{"compound": "NbPt2Cu", "space_group": "Pmmm", "method": "hybrid DFT (HSE06)", "remark": "without LO-TO splitting", "maximum zone-center phonon frequency (no LO-TO splitting) [cm-1]": 223}
{"compound": "Rh3Ga2Al", "space_group": "P4/mmm, no. 123", "system": "lattice parameters set to Co3Ga2Al values", "method": "hybrid DFT (HSE06)", "remark": "without LO-TO splitting", "maximum zone-center phonon frequency (no LO-TO splitting) [cm-1]": 466}
{"compound": "Ti6Al2O", "space_group": "P-3m1, no. 164", "system": "lattice parameters set to Ti6In2O values", "method": "DFT (PBEsol)", "remark": "without LO-TO splitting", "maximum zone-center phonon frequency (no LO-TO splitting) [cm-1]": 449}
{"compound": "ordered Cd0.25Hg0.75O", "space_group": "Pm, no. 6", "system": "-1% biaxial strain parallel to (010)", "method": "HSE06+D3(BJ)", "remark": "without LO-TO splitting", "maximum zone-center phonon frequency (no LO-TO splitting) [cm-1]": 628}
{"compound": "WIr4Al5", "space_group": "P4/mmm, no. 123", "method": "MACE-MPA-0 (machine-learned potential)", "remark": "without LO-TO splitting", "maximum zone-center phonon frequency (no LO-TO splitting) [cm-1]": 383}
{"compound": "Mg2CdO3", "space_group": "Cmcm", "method": "DFT (r2SCAN)", "remark": "without LO-TO splitting", "maximum zone-center phonon frequency (no LO-TO splitting) [cm-1]": 563}
{"compound": "TaNi5", "space_group": "F-43m, no. 216", "system": "uniaxial [111] strain of +2.4%", "method": "EAM (force field)", "remark": "without LO-TO splitting", "maximum zone-center phonon frequency (no LO-TO splitting) [cm-1]": 458}
{"compound": "TaCr2", "space_group": "Fd-3m", "system": "+2% uniaxial strain along [111], other dimensions held", "method": "DFT (PBEsol)", "remark": "without LO-TO splitting", "maximum zone-center phonon frequency (no LO-TO splitting) [cm-1]": 406}
{"compound": "BeO", "space_group": "P63/m, no. 176", "method": "DFT (r2SCAN)", "remark": "without LO-TO splitting", "maximum zone-center phonon frequency (no LO-TO splitting) [cm-1]": 1058, "expt.": "BeO (bromellite, P63mc): highest zone-centre phonon 1097 cm⁻¹ (Raman)"}
{"compound": "Ta2CSn", "space_group": "R-3m, no. 166", "method": "DFT (PBEsol)", "remark": "without LO-TO splitting", "maximum zone-center phonon frequency (no LO-TO splitting) [cm-1]": 693}
{"compound": "chalcopyrite MgSiP2", "system": "[100], [001] shear strain component = +0.75%", "method": "DFT (r2SCAN)", "remark": "without LO-TO splitting", "maximum zone-center phonon frequency (no LO-TO splitting) [cm-1]": 481}
{"compound": "ordered Si0.5Sn0.25Ge0.25", "space_group": "Cc, no. 9", "system": "uniaxial [001] strain of +1%", "method": "SevenNet-0 (machine-learned potential)", "remark": "without LO-TO splitting", "maximum zone-center phonon frequency (no LO-TO splitting) [cm-1]": 425}
{"compound": "Be3Zn2Se5", "space_group": "R3m, no. 160", "method": "DFT (r2SCAN)", "remark": "without LO-TO splitting", "maximum zone-center phonon frequency (no LO-TO splitting) [cm-1]": 557}
{"compound": "Ta5Fe", "space_group": "P4/mmm, no. 123", "system": "-2.4% biaxial strain parallel to (100)", "method": "EAM (force field)", "remark": "without LO-TO splitting", "maximum zone-center phonon frequency (no LO-TO splitting) [cm-1]": 208}
{"compound": "InGa4PBi4", "space_group": "R3m, no. 160", "system": "lattice parameters set to InGa4PSb4 values", "method": "DFT (PBEsol)", "remark": "without LO-TO splitting", "maximum zone-center phonon frequency (no LO-TO splitting) [cm-1]": 315}
{"compound": "ordered ZrPtGe0.5Si0.5", "space_group": "R3m, no. 160", "method": "SevenNet-0 (machine-learned potential)", "remark": "without LO-TO splitting", "maximum zone-center phonon frequency (no LO-TO splitting) [cm-1]": 241}
{"compound": "CsSrIrH6", "space_group": "F-43m, no. 216", "system": "lattice parameters set to CsBaIrH6 values", "method": "DFT (r2SCAN)", "remark": "without LO-TO splitting", "maximum zone-center phonon frequency (no LO-TO splitting) [cm-1]": 1995}
{"compound": "HfPt2Ga", "space_group": "P63/mmc, no. 194", "system": "-0.75% biaxial strain parallel to (11-20)", "method": "hybrid DFT (HSE06)", "remark": "without LO-TO splitting", "maximum zone-center phonon frequency (no LO-TO splitting) [cm-1]": 233}
{"compound": "AlBr2I", "space_group": "P-1, no. 2", "system": "2 GPa", "method": "HSE06+D3", "remark": "without LO-TO splitting", "maximum zone-center phonon frequency (no LO-TO splitting) [cm-1]": 458}
{"compound": "RuGe2", "space_group": "C2/m, no. 12", "system": "uniaxial [100] strain of -1%", "method": "DFT (r2SCAN)", "remark": "without LO-TO splitting", "maximum zone-center phonon frequency (no LO-TO splitting) [cm-1]": 336}
{"compound": "MoPt2Ag", "space_group": "P4/mmm, no. 123", "method": "hybrid DFT (HSE06)", "remark": "without LO-TO splitting", "maximum zone-center phonon frequency (no LO-TO splitting) [cm-1]": 237}
{"compound": "CsBeBrCl2", "space_group": "Cc, no. 9", "method": "DFT (PBEsol)", "remark": "without LO-TO splitting", "maximum zone-center phonon frequency (no LO-TO splitting) [cm-1]": 599}
{"compound": "Ca2SrTi2O7", "space_group": "I4/mmm, no. 139", "system": "lattice parameters set to Ca2SrHf2O7 values", "method": "DFT (PBEsol)", "remark": "without LO-TO splitting", "maximum zone-center phonon frequency (no LO-TO splitting) [cm-1]": 628}
{"compound": "CsKWO2F4", "space_group": "Cm, no. 8", "system": "+3% biaxial strain parallel to (001)", "method": "DFT (r2SCAN)", "remark": "without LO-TO splitting", "maximum zone-center phonon frequency (no LO-TO splitting) [cm-1]": 886}